Simulation summary

gas-phase ion-pair formation e⁻ + Rh(NMe2)2 → Rh(NMe2)⁺ + NMe2⁻ + e⁻
functional: r²SCAN-D4//ωB97X-D3(BJ)
remark: not checked against measurements; a ground state's spin is unsure
Eth (thermochemical, 0 K): 9.05 eV

Si(OEt)4 adsorbed on bare monoclinic HfO2(-111), molecular adsorption, coverage 0.76 nm⁻²
functional: r²SCAN+rVV10
remark: not checked against measurements
ΔE_ads (negative means binding): -3.37 eV

polar orthorhombic (Pca21) ZrO2 with Lu on 12.5% of the cation sites and Ta on 12.5% of the cation sites, stress-free, one quasi-random Zr24Lu4Ta4O64 cell, uniform polarization reversal through the tetragonal structure
functional: LDA
remark: not checked against measurements
energy barrier to polarisation reversal, ΔEb: 40.1 meV per formula unit
reaction energy of polarization switching, E_final − E_initial, without dopant rearrangement: -0.6 meV per formula unit
½ΔP on switching, c-axis component: 56.5 μC cm⁻²

hydroxylated α-Al2O3(0001) with 15.3 bridging OH/nm², reaction O-AlMe(OiPr)* → O-AlMe(OH)* + MeCH=CH2 (alkene elimination; following O-H* + AlMe2(OiPr) → O-AlMe(OiPr)* + CH4; the grafted Al is bonded to one O and one OH of the surface), 1.37 nm² surface cell
functional: r²SCAN+rVV10
ZPE contribution to the activation energy: -0.08 eV
ZPE correction to the reaction energy, with separated products as the final state: -0.13 eV

gas-phase reaction CoCp(CO) + cyclo[NHSiH2NHSiH2] → CoH(cyclo[NSiH2NHSiH2])Cp(CO), second reactant: a molecular model of a silazane ring of two Si; surface modeled: silicon nitride
functional: transition-state theory with Eckart tunneling on ωB97M-V//ωB97X-D3(BJ)
remark: not checked against measurements; a structure keeps a stray imaginary mode; needs a change of spin, so may be far slower
log10 of the singlet-channel reaction efficiency k/k_coll at 100 °C in the high-pressure limit: -17.9
log10 of the singlet-channel reaction efficiency k/k_coll at 200 °C in the high-pressure limit: -15.6
log10 of the singlet-channel reaction efficiency k/k_coll at 300 °C in the high-pressure limit: -14.0
log10 of the singlet-channel reaction efficiency k/k_coll at 400 °C in the high-pressure limit: -12.9

wurtzite AlN (11-20) slab model (space group P63mc, 10 cation layers, no substrate), clean slab
functional: r²SCAN+rVV10
remark: this method missed its lab check
surface relaxation of the metal-layer spacing d_1,2 compared with the bulk crystal (first layer outermost, mean of both surfaces): -15.0 %
surface relaxation of the metal-layer spacing d_2,3 compared with the bulk crystal (first layer outermost, mean of both surfaces): 3.9 %
surface relaxation of the metal-layer spacing d_3,4 compared with the bulk crystal (first layer outermost, mean of both surfaces): -1.0 %
surface relaxation of the metal-layer spacing d_4,5 compared with the bulk crystal (first layer outermost, mean of both surfaces): 0.4 %
surface relaxation of the metal-layer spacing d_5,6 compared with the bulk crystal (first layer outermost, mean of both surfaces): -0.2 %

interstitial H in amorphous In-Ga oxide (In:Ga = 1:1), 180-atom sample no. 1, Fermi level at the conduction band minimum, against ½H2
functional: HSE06 (relaxed in HSE06)
remark: a learned potential made the glass; not checked against measurements
defect formation energy at the lowest-energy site, q = +1: -1.09 eV
formation energy at the most stable site in charge state -1 (hydride only at charge -1): 0.78 eV

amorphous InGaZnO_x (In/Ga/Zn molar ratio 3/1/2), In atom (bonded to 5 O; to 6 O without the defect; 2.51 Å from the defect) at an O vacancy (charge +2; the missing O was bonded to 2 In and 2 Zn; nearest metals Zn at 2.1 Å, In at 2.4 Å, In at 2.5 Å, Zn at 2.5 Å and In at 3.2 Å)
functional: r2SCAN
remark: not checked against measurements; a learned potential made the glass; without the cell's charged background, about 0.2 eV higher per unit of positive charge; with the core hole its sign may differ
In 1s binding energy shift in the initial-state approximation, relative to the In mean in the pristine film: -0.15 eV
defect-induced initial-state shift in the In 1s binding energy of the same atom: 0.14 eV

gas-phase reaction W(NMe2)6 → WH(NMe2)5 + MeN=CH2
functional: ωB97M-V//PBE0-D3(BJ)
remark: not checked against measurements
ΔH‡_298K for a single step: 259.1 kJ mol⁻¹
Gibbs activation energy of the one-step reaction at 298 K and 1 bar: 254 kJ mol⁻¹
Gibbs activation energy of the one-step reaction at 500 K and 1 bar: 251 kJ mol⁻¹
Gibbs activation energy of the one-step reaction at 700 K and 1 bar: 248 kJ mol⁻¹

zinc-blende GeSi (space group F-43m), Ru-for-Ge substitution (RuGe), ordered structure, neutral charge state
functional: HSE06
remark: from a small supercell, whose images affect the defect strongly
on-site IFC of Ru (isotropic): 17.5 eV/Å²

gas-phase dissociation GaMe2(acac)⁻ → GaMe2 + acac⁻, acac: acetylacetonato
functional: ωB97M-V//ωB97X-D3(BJ)
remark: not checked against measurements
reaction energy for dissociation at 0 K: 2.29 eV

amorphous InGaZnO_x (In/Ga/Zn molar ratio 3/1/1), O atom (bonded to 1 In, 1 Ga and 1 Zn; 3.72 Å from the defect) at an O vacancy (charge 0; the missing O was bonded to 2 In and 2 Zn; nearest metals In at 1.7 Å, Zn at 2.1 Å, In at 2.2 Å, Zn at 2.6 Å and Ga at 3.2 Å)
functional: LAK on r²SCAN geometries
remark: such values missed their lab check; a learned potential made the glass
¹⁷O quadrupole coupling C_Q (eQV_zz/h): -2.64 MHz